Calculations on O-deficient site (V_O) with 2 H added, close to the a-SiO₂/a-InGaZnO₄ interface (5.6 Å from interface 1 on the amorphous SiO₂ side) with r2SCAN meta-GGA (remark: one site in one model; shallow levels aren't counted; the passivant doesn't stay bonded at the defect; includes a wider rearrangement of the stack) yield a q for E_VBM ≤ EF ≤ E_CBM in a-InGaZnO₄ of 4 e.